Calculated properties

| Crystal | System | Method | Remark | Result |
|---|---|---|---|---|
| reactant complex (RC) for the addition reaction MoO2Br2 + NH3 → MoO(NH2)(OH)Br2 in the gas phase | singlet | PW6B95-D3(BJ)//ωB97X-D3(BJ) | not checked against measurements | enthalpy minus the summed enthalpies of the isolated reactants, all at 298 K -60.8 kJ mol⁻¹ |
| the gas-phase ion-pair formation e⁻ + SnF3I → SnF2I⁺ + F⁻ + e⁻ | - | CCSD(T)//ωB97X-D3(BJ) | not checked against measurements | thermochemical threshold at 0 K 10.19 eV |
| Cu2O(100) representing native copper oxide (bridging OH density 5.6 nm⁻²) versus a-SiO2 (OH density 4.1 nm⁻²) | initial uptake of tricarbonyl(trimethylenemethane)ruthenium after the inhibitor ethanol (100 Pa; a full layer wherever it stays), precursor at 10 Pa | transition-state theory on optB88-vdW//r²SCAN+rVV10 (no better than guessing on published processes) | r2SCAN+rVV10 missed its lab check on sticking probabilities; first steps on ideal surfaces, not a film's selectivity; one patch of a glass that a learned potential made; the limits are for a further step that takes 1 s or no time; the reference surface relaxed to a lower form; the slab has a lower form; this approach missed its lab check on selectivity; uptake on oxidised Cu may be too low | lower bound of log10 of the oxidized-Cu-to-SiO2 uptake-rate ratio at 250 °C -35.1; lower bound of log10 of the oxidized-Cu-to-SiO2 uptake-rate ratio at 350 °C -29.3; upper limit of log10 of the uptake rate on oxidized Cu over that on SiO2 at 250 °C -32.9; upper limit of log10 of the uptake rate on oxidized Cu over that on SiO2 at 350 °C -25.4 |
| a-InGaZnO4 obtained at a quenching rate of 3 K ps⁻¹ | Zn atom (neighbours O at 1.94, 1.96, 2.11, 2.18 and 2.39 Å; nearest metal Ga at 2.87 Å; 2.77 Å from the defect) at interstitial H (charge 0; as H on metal; nearest metals Zn at 1.8 Å, Zn at 1.9 Å, Ga at 2.5 Å, Zn at 2.8 Å and Ga at 3.2 Å) | LAK on r²SCAN geometries | a learned potential made the glass; the structure isn't a minimum in HSE06; the isotropic part lacks core polarization; this form is never the stable one in HSE06 | ⁶⁷Zn Fermi contact coupling constant -9.9 MHz; smallest-magnitude principal value of the ⁶⁷Zn hyperfine tensor -9.7 MHz; principal value of A(⁶⁷Zn) with the second-largest magnitude -9.9 MHz; ⁶⁷Zn hyperfine tensor eigenvalue of greatest magnitude -10.2 MHz |